With PBEsol, we obtain for ordered Hf0.25Zr0.75 (P63/mmc, hexagonal) a formation energy of 0.00 eV/atom.
With r2SCAN, we obtain for ordered ScSe0.75S0.25 (Pm-3m, cubic) a formation energy of -1.86 eV/atom.
Calculations on LaFe2Al10 (Cmcm) with r2SCAN yield a formation energy of -0.29 eV/atom.
Calculations on MgBePb2As4 (I-4, tetragonal) with r2SCAN+rVV10 yield a formation energy of -0.15 eV/atom.
Calculations on Hf2AlSi (Amm2, orthorhombic) with r2SCAN yield a formation energy of -0.67 eV/atom.
Calculations on Ba2Ag3InSn4 (P-4m2, tetragonal) with r2SCAN yield a formation energy of -0.45 eV/atom.
With r2SCAN, we obtain for Nd2Ta2O7Cl2 (C2/m) a formation energy of -3.28 eV/atom.
With r2SCAN, we obtain for Hg2SnGeP4 (I-4, tetragonal) a formation energy of -0.01 eV/atom.
With r2SCAN+rVV10, we obtain for Li2TeCl6 (P-31m, trigonal) a formation energy of -1.38 eV/atom.
Calculations on Sc3NbPd12 (P4/mmm) with r2SCAN yield a formation energy of -0.78 eV/atom.
With PBEsol, we obtain for LiCa3Ga3 (C2/m, monoclinic) a formation energy of -0.39 eV/atom.
With rev-vdW-DF2, we obtain for K5AuCl4 (C2/m, monoclinic) a formation energy of -1.75 eV/atom.
Calculations on zircon-type yttrium orthovanadate with HSE06 yield a formation energy of -3.15 eV/atom.
Calculations on Th5C (R-3m, rhombohedral) with r2SCAN yield a formation energy of -0.13 eV/atom.
Calculations on Zr2As3Se (P4mm, tetragonal) with PBEsol yield a formation energy of -1.03 eV/atom.
Calculations on Sc2Ir (Fd-3m) with r2SCAN yield a formation energy of -0.80 eV/atom.
Calculations on Sr2Zn3O5 (Immm) with HSE06 yield a formation energy of -1.94 eV/atom.
With r2SCAN, we obtain for SrZn2O3 (Cmc21, orthorhombic) a formation energy of -2.07 eV/atom.
With r2SCAN, we obtain for Hf6ON2 (P-31m, trigonal) a formation energy of -1.52 eV/atom.
With rev-vdW-DF2, we obtain for Al4C2SeS (I-4) a formation energy of -0.57 eV/atom.
Calculations on CrPd2Cu (P4/mmm, tetragonal) with r2SCAN yield a formation energy of -0.14 eV/atom.
With r2SCAN, we obtain for SrTiN2 (P4/nmm, tetragonal) a formation energy of -1.61 eV/atom.
With r2SCAN, we obtain for ZrFe4Al8 (I4/mmm, tetragonal) a formation energy of -0.38 eV/atom.
Calculations on Zn2SiTe4 (I-4, tetragonal) with r2SCAN+rVV10 yield a formation energy of -0.33 eV/atom.
With PBEsol, we obtain for Sr3Ni7N4 (Immm, orthorhombic) a formation energy of -0.38 eV/atom.
Calculations on ScMn2B4 (Immm) with r2SCAN yield a formation energy of -0.59 eV/atom.
Calculations on lithium yttrium tungstate (P2/c, monoclinic) with r2SCAN yield a formation energy of -2.75 eV/atom.
Calculations on Zr5Sb3N (P63/mcm, hexagonal) with r2SCAN yield a formation energy of -1.05 eV/atom.
Calculations on DyCuGa3 (I-4m2, tetragonal) with r2SCAN yield a formation energy of -0.53 eV/atom.
With r2SCAN, we obtain for W2FeB2 (Immm, orthorhombic) a formation energy of -0.36 eV/atom.
With r2SCAN+rVV10, we obtain for ZnGa4As4S (R3m, rhombohedral) a formation energy of -0.52 eV/atom.
With r2SCAN, we obtain for Ta2NbB2 (P4/mbm, tetragonal) a formation energy of -0.73 eV/atom.